Calculated properties

We ran DFT-r2SCAN on ZrTiAu in No. 107 and found that its mean atomic volume is 19.0 A^3/atom.